An O atom (bonded to 2 In and 1 Ga; 3.46 Å from the defect) at an O vacancy with one H 3.5 Å away (charge -1; as H on metal; the missing O was bonded to 1 In and 3 Zn; the metals nearest to the vacant site are In at 1.6 Å, In at 1.8 Å, Zn at 2.0 Å, Zn at 3.6 Å and In at 3.9 Å) in a-InGaZnO₄ obtained at a quenching rate of 270 K ps⁻¹ was studied in HSE06 on r2SCAN geometries (remark: such values missed their lab check; a learned potential made the glass; metals trap two of the electrons, and in HSE06 such forms are almost never as stable as charge +1; includes a lasting rearrangement of the glass), where its ¹⁷O quadrupolar coupling constant C_Q equals 4.86 MHz.
the gas-phase adduct of MoCl₅ with PH₃ preceding protonolysis to Mo(PH₂)Cl₄ and HCl (doublet) was studied in ωB97X-D3(BJ), where its r_Mo–Cl (bond cleaved in the reaction) equals 2.30 angstrom, its Mayer bond order (MBO) of the Mo–Cl bond cleaved during the reaction equals 1.07, its r_H–P (bond cleaved in the reaction) equals 1.40 angstrom, its Mayer bond order (MBO) of the H–P bond cleaved during the reaction equals 0.95, its Mo–P distance (bond formed in the reaction) equals 2.53 angstrom and its MBO(Mo–P) for the bond formed during the reaction equals 0.70.
The complex formed by an Al-for-Ga substitution and a Be-for-Ga substitution (Al_{Ga}–Be_{Ga}) in monoclinic gallium oxide (charge +1, spin 1, on the Ga site with 4 O at a mean 1.84 Å and the Ga site with 6 O at a mean 2.00 Å, about C1 symmetry, nucleus: Al with 6 O at 1.89 to 2.00 Å, part of the defect, 4.58 Å from the atom with the most spin) was studied in DD-PBE0 on HSE06 geometries (remark: the isotropic part lacks core polarization), where its a_iso(²⁷Al) equals -0.16 MHz and its ²⁷Al dipolar hyperfine coupling b (A_∥ = a_iso + 2b) equals 0.18 MHz.
Within PBEsol, the band of the torsion of OH bonded to Si (mixed with the bend of OH bonded to Hf; the lower in wavenumber of 2 such; one mode per cell) at the reacting site after the step Hf-O-H* + GaMe3 → Hf-O-GaMe2* + CH4 (earlier: HfCl4 binds at O-H and loses Cl as HCl, then H2O replaces the grafted group's Cl with OH, releasing HCl (three times)) on hydroxylated α-cristobalite SiO₂(101) (single silanols, 4.9 OH/nm²) (1.6 nm² cell) (remark: not checked against measurements; the product may have lower forms) is found to have an integrated IR absorption intensity per cell, polarised along the surface normal of 11 km/mol.
Within B3LYP-D4/C-PCM, the transition state in the aqueous cleavage of the Si-Si bond of SiH(OSiH3)(SiH3)-SiH3 (a cluster model of silicon's native oxide) by HF with H3O⁺ (3 further explicit waters, etchant at 1 mol/L, its parts already together, direct path with no adduct; at this point: Si-F forms, Si-Si breaks and 4 H transfers) is found to have a Si–Si distance to the leaving group of 2.889 angstrom, an imaginary frequency (absolute value) of 113 cm-1, a Si···F distance for the bond being formed of 1.709 angstrom and a ∠(incoming group···central atom–leaving group) of 168 degrees.
A Mo interstitial defect (Moᵢ) in luzonite Ga₃AlAs₄ (an ordered alloy, with the pure elements as reservoirs) was studied in r2SCAN with HSE06 band edges (remark: a lower state may be missing; not checked against measurements), where its formation energy with the Fermi level at midgap equals 3.48 eV and its thermodynamically stable charge state at E_F = E_VBM + E_g/2 equals 0.00 e.
An In atom (neighbours O at 2.06, 2.14, 2.16, 2.18, 2.29 and 2.42 Å; nearest metal Ga at 3.08 Å; 3.84 Å from the defect) at an O vacancy holding one H (charge 0; as H on metal; the missing O was bonded to 2 In, 1 Ga and 1 Zn; nearest metals In at 2.0 Å, Zn at 2.2 Å, Ga at 2.4 Å, In at 2.9 Å and Ga at 3.5 Å) in amorphous In-Ga-Zn-O (In:Ga:Zn = 2:3:1) was studied in LAK on r2SCAN geometries (remark: not checked against measurements; a learned potential made the glass; it may ionize in a larger cell; the isotropic part lacks core polarization; this form is never the stable one in HSE06), where its ¹¹⁵In isotropic hyperfine coupling constant equals 45.0 MHz, its A_min(¹¹⁵In) (hyperfine principal value of smallest magnitude) equals 41.3 MHz, its principal hyperfine parameter A_ii of ¹¹⁵In (second largest in magnitude) equals 41.7 MHz and its largest-magnitude principal value of the ¹¹⁵In hyperfine tensor equals 51.9 MHz.
Within ωB97X-D3(BJ), the transition state for protolytic elimination of HF from RuF₅ + (CH₃)₂NNH₂ to form Ru(CH₃N(CH₃)NH)F₄ in the gas phase (doublet path) is found to have an incipient H–F bond distance of 1.29 angstrom and a H–F Mayer bond order (forming bond) of 0.35.